PBE predicts that a (001) film of tantalum carbide (~13 Å thick, outermost Ta replaced by Mo) has an electronic density of states near the Fermi level (within about 0.2 eV) of 0.429 states/eV per atom.
PBEsol gives the point defect V$_\text{Al}^{×}$ (site 1 of 2) in rhombohedral aluminum carbide (periodic cell with 28 atoms) (remark: doubtful: the moment doesn't fit the electron count, so bands are partly filled on this k-mesh) a total spin moment m$_s$ of the cell of 0.717 μB and a maximum local spin moment of 0.098 μB.
r2SCAN gives a sheet of Sb8PTe11 (remark: doubtful) a maximum local spin moment of 0.022 μB.
PBE gives a neutral Cu interstitial in CdZnTe2 (space group P1) (32-atom cell, from the pure elements) (remark: doubtful: it includes the strain energy of another functional's geometry) an E$_{form}$ of 2.37 eV.